Calculated properties

Crystal & Space group & Theory & ε(0) \\
\hline
LiAgSO4 & I-4 & DFT (PBEsol) & 5.8 \\